Simulation summary

Crystal & Space group & System & Method & Closest separation of the Pt atom pair [Å] \\
\hline
Nb6PtB7 & No. 15 & two widely spaced dopants & r2SCAN & 4.338 \\
Pd7PtGe4Si4 & Cm & close pair & r2SCAN & 3.011 \\
W2Ni5Pt & No. 115 & two widely spaced dopants & r2SCAN & 4.606 \\